We ran r2SCAN with half a core hole on an O atom (neighbours In at 2.06 Å (which has 6 O), In at 2.07 Å (5 O), In at 2.09 Å (5 O)) in amorphous InGaZnO4 (cooled at 3 K/ps) (defect-free, quenched sample 2, 1 eV broadening, energy scale calibrated to ZnO's measured peak) (remark: such values missed their lab check; a learned potential made the glass) and found that its X-ray absorption peak energy Ep (O K edge, 5th of 5 peaks) is 546.5 eV. We ran r2SCAN with half a core hole on an O atom (neighbours Zn at 1.92 Å (which has 4 O), Zn at 1.98 Å (4 O), In at 2.03 Å (5 O)) in amorphous mixed oxide of indium, gallium and zinc in the atomic proportions 1:3:6 (defect-free quenched model 4 in its rearranged, lower-energy state, convolved with a 1 eV broadening function, energy axis calibrated on the observed ZnO peak) (remark: such values missed their lab check; a learned potential made the glass) and found that its X-ray absorption peak energy Ep (O K edge, 5th of 5 peaks) is 545.5 eV. When an O atom (of a hydroxyl; neighbours In at 2.17 Å (which has 6 O), In at 2.35 Å (6 O); H at 0.995 Å; 0.99 Å from the defect) at interstitial H (charge +1; as a hydroxyl; nearest metals In at 2.4 Å, In at 2.4 Å, In at 2.8 Å, In at 2.9 Å and In at 3.3 Å) in amorphous In2O3 (1 eV broadening, energy scale calibrated to ZnO's measured peak) is calculated with r2SCAN with half a core hole (remark: such values missed their lab check; a learned potential made the glass), the X-ray absorption peak energy Ep (O K edge, 5th of 5 peaks) is 545.0 eV. When an O atom (neighbours Ga at 1.85 Å (which has 4 O), In at 2.09 Å (6 O), In at 2.11 Å (6 O)) in amorphous In-Ga-Zn oxide (In:Ga:Zn = 2:2:1) (defect-free, quenched sample 4, 1 eV broadening, energy scale calibrated to ZnO's measured peak) is calculated with r2SCAN with half a core hole (remark: such values missed their lab check; a learned potential made the glass), the X-ray absorption peak energy Ep (O K edge, 5th of 5 peaks) is 545.7 eV. We ran LAK with a full core hole on r2SCAN geometries on an O atom (neighbours In at 2.04 Å (which has 6 O), In at 2.14 Å (5 O), In at 2.15 Å (7 O); 3.4 Å from the defect) at an O vacancy (charge 0; the missing O was bonded to 1 In and 2 Ga; nearest metals Ga at 1.4 Å, Ga at 1.6 Å, In at 2.6 Å, In at 3.8 Å and In at 3.9 Å) in amorphous In-Ga oxide (In:Ga = 1:1) (1 eV broadening, energy scale calibrated to ZnO's measured peak) (remark: such values missed their lab check; a learned potential made the glass) and found that its X-ray absorption peak energy Ep (O K edge, 5th of 5 peaks) is 546.6 eV.